Computed values

Calculations on Br5Cs6 [C2/m, #12] with r²SCAN+rVV10 yield a magnetic moment per atom of 0.00 μB per atom.
Calculations on Ba8GaIn2 [C2/m, #12] with r2SCAN yield a mean spins by Hirshfeld partitioning (Ga) of 0.31 μB.
Calculations on AuLaO2 [Immm, #71] with r2SCAN yield a magnitude of the Au quadrupole coupling constant of 555 MHz and a highest Au NQR frequency of 291 MHz.
Calculations on Cs2F6FeTl [Fm-3m, #225] with r²SCAN + spin-orbit coupling yield a m_orb(Fe) for M ∥ [1 1 −1] of 0.013 Bohr magnetons and a m_orb(Fe) for M ∥ [1 −1 0] of 0.013 Bohr magnetons.